DFT results

Formula; Space group; Case; Method; Result
Y₅Ru₂Au; I4/mcm; Mössbauer hyperfine parameters of 99Ru; r2SCAN; "isomer shift against Ru metal (Ru) 0.24 mm/s; quadrupole coupling (Ru) -0.48 mm/s; field gradient Vzz (Ru) -6.15 ×10²¹ V/m²; field gradient's asymmetry (Ru) 0.23"
Ag₂CdTiS₄; I4̄2m; -; HSE06; calculated band gap 1.78 eV
ScHfAl₆; P4/mmm; -; r2SCAN; energy of formation -0.45 eV/atom
HfNiPdSn; F4̄3m; -; r2SCAN; states at the Fermi level 0.43 per eV per atom
VWRhPt; Pmmm; -; r2SCAN; "plasma frequency 6.15 eV; rms Fermi velocity 6.50 ×10⁵ m/s; resistivity times mean free path 8.87 ×10⁻¹⁶ Ω m²; lowest plasma frequency 6.13 eV; highest plasma frequency 6.18 eV; resistivity times mean free path along best axis 8.53 ×10⁻¹⁶ Ω m²"
V₁₂RuSi₃; Pmmm; -; r2SCAN; "field gradient Vzz (Ru) 2.20 ×10²¹ V/m²; field gradient's asymmetry (Ru) 0.34; quadrupole coupling size (Ru) 24.5 MHz; highest NQR line (Ru) 7.19 MHz"
Cs₃Rb₃ZnF₈; R3̄m; -; r2SCAN; energy of formation -2.80 eV/atom
CuInHfSe3; P21/m; -; r2SCAN; energy of formation -0.92 eV/atom
silver bismuth sulphide (AgBiS₂); C2/c; -; r2SCAN; "field gradient Vzz (Bi) -21.6 ×10²¹ V/m²; field gradient's asymmetry (Bi) 0.60; quadrupole coupling size (Bi) 221 MHz; highest NQR line (Bi) 35.7 MHz"
TlPbErCl6; P-31c; -; r2SCAN+rVV10 shifted to the HSE06 gap; "refractive index at long wavelengths 1.86; electronic permittivity 3.48; refractive index at 589 nm 1.91; birefringence at long wavelengths 0.051; birefringence at 589 nm 0.056; Abbe number 25"
CaZnGe; Pnma; -; r2SCAN; "electrons per atom (filled shells, Zn 3d) 10; band centre from the Fermi level (filled shells, Zn 3d) -7.99 eV; electrons per atom (filled shells, Ge 4s) 1.7; band centre from the Fermi level (filled shells, Ge 4s) -8.94 eV; electrons per atom (filled shells, Ge 4p) 4.3; band centre from the Fermi level (filled shells, Ge 4p) -2.75 eV"
VMnRuZn; F4̄3m; -; r2SCAN with spin–orbit coupling; spin magnetisation 0.45 T
AsTe₃; Cmmm; -; r2SCAN+rVV10; "reflectance (450 nm) 94 %; reflectance (550 nm) 95 %; reflectance (633 nm) 95 %; reflectance (650 nm) 95 %"
Nb₂Ni₉Au; P4/mmm; -; r2SCAN; resistivity times mean free path along worst axis 61.1 ×10⁻¹⁶ Ω m²
K₂CeUO₆; Fm3̄m; -; HSE06; calculated band gap 3.81 eV
Nb₃MoMn₂; P4/mmm; -; r2SCAN; energy of formation 0.01 eV/atom
PdSnAs; F4̄3m; -; r2SCAN; "electrons per atom (filled shells, As 4s) 1.8; band centre from the Fermi level (filled shells, As 4s) -10.71 eV; electrons per atom (filled shells, As 4p) 3.4; band centre from the Fermi level (filled shells, As 4p) -3.44 eV"
Pd4BiSb; C2/m; -; r2SCAN; "absorption of a small sphere in water (400 to 700 nm) 18 μm²/μm³; absorption of a small sphere in water (700 to 1350 nm) 5.7 μm²/μm³"
Pd₆AuAl₂; C2/m; -; r2SCAN; "states at the Fermi level per eV per atom of its element (Pd 4d) 0.27; states at the Fermi level per eV per atom of its element (Au 5d) 0.096; states at the Fermi level per eV per atom of its element (Al 3p) 0.30"
MgHgSe2; Pmn21; -; r2SCAN+rVV10 shifted to the HSE06 gap; "calculated onset above band gap 0.13 eV; onset of direct absorption at 10 per μm 2.37 eV; direct absorption at 589 nm 6.9 per μm; efficiency of an ideal solar cell 0.5 μm thick by direct absorption 29.2 %"
C₁₄H₁₄B₂N₂O₁₂Pt; P1̄; -; r2SCAN+rVV10 shifted to the HSE06 gap; "refractive index at long wavelengths 1.76; electronic permittivity 3.09; refractive index at 589 nm 1.80; birefringence at long wavelengths 0.401; birefringence at 589 nm 0.444; Abbe number 25"
YMg3Rh; P21/m; -; r2SCAN; volume 21.8 Å³/atom
Ta₄FeGe; P4/mcc; -; r2SCAN; sizes of spin moments (with spin-orbit coupling, Fe) 1.44 μB
Y₅Ag₄Zn; P4/mmm; -; r2SCAN; "shear modulus 31.8 GPa; Young's modulus 82.9 GPa; Poisson ratio 0.30; density 6.63 g/cm³; hydrostatic bulk modulus 70.8 GPa; universal anisotropy index 0.17"
Cs₂AcF₆; P6̄2m; -; r2SCAN; "nearest neighbours (Ac–F) 2.51 Å; nearest neighbours (Cs–F) 2.95 Å"
Zr₂FeCo₃; P6₃/mmc; -; r2SCAN; "mean Bader basin volume (Zr) 14.0 Å³; mean Bader basin volume (Fe) 13.5 Å³; mean Bader basin volume (Co) 14.6 Å³"
Mg₃Ni₂Sn₂; R3̄m; -; r2SCAN; "plasma frequency 5.26 eV; rms Fermi velocity 7.55 ×10⁵ m/s; resistivity times mean free path 13.9 ×10⁻¹⁶ Ω m²; lowest plasma frequency 4.67 eV; highest plasma frequency 5.53 eV; resistivity times mean free path along best axis 13.2 ×10⁻¹⁶ Ω m²"
zinc-blende indium monoarsenide; -; -; r2SCAN+rVV10; band centre from the valence band top (filled shells, As 4p) -2.57 eV
MoSbO₅; P2₁/c; -; r2SCAN+U; "quadrupole coupling size (Sb) 124 MHz; highest NQR line (Sb) 36.8 MHz"
Cu₂Si; Cmcm; -; r2SCAN; "plasma frequency 5.37 eV; rms Fermi velocity 8.89 ×10⁵ m/s; resistivity times mean free path 16.0 ×10⁻¹⁶ Ω m²; lowest plasma frequency 4.15 eV; highest plasma frequency 7.08 eV; resistivity times mean free path along best axis 9.74 ×10⁻¹⁶ Ω m²"
Cs₂Rb₃InBr₆; C2/m; -; r2SCAN+rVV10 shifted to the HSE06 gap; "refractive index at long wavelengths 1.72; electronic permittivity 2.95; refractive index at 589 nm 1.76; birefringence at long wavelengths 0.008; birefringence at 589 nm 0.008; Abbe number 23"
Ce2ReAl3; P63/mmc; -; r2SCAN; "electrons per atom (filled shells, Ce 5d) 2.4; band centre from the Fermi level (filled shells, Ce 5d) -2.25 eV; electrons per atom (filled shells, Ce 4f) 1.1; band centre from the Fermi level (filled shells, Ce 4f) -0.53 eV; electrons per atom (filled shells, Re 5d) 6.1; band centre from the Fermi level (filled shells, Re 5d) -1.75 eV"